Formula, Symmetry, Theory, Remark, Energy of mixing from Mg2ScCd and Al2ScCd in the I4/mmm structure [meV/atom]
Cd₂Sc₂AlMg₃, "Immm, #71", LAK, doubtful: it includes the strain energy of another functional's geometry, -22.64